Calculated properties

We ran GGA-PBEsol on an atomically thin sheet of GeBiAsSe₄ (remark: doubtful: the gap is so narrow that the bands may be crossed or inverted) and found that its computed bandgap is 0.02 eV. We ran GGA-PBE on a film with its surfaces parallel to the (112̄0) planes of Na₂HCl (≈7-Å-thick layer, film plane {110} in the underlying cubic frame, outermost Cl exchanged for F) and found that its computed bandgap is 2.88 eV. When In₆As₅P (space group Cm) is calculated with HSE, the computed bandgap is 0.34 eV. When a film with its surfaces parallel to the (001) planes of InI (t ≈ 12 Å, outermost In atoms replaced with Au) is calculated with HSEsol, the computed bandgap is 1.67 eV.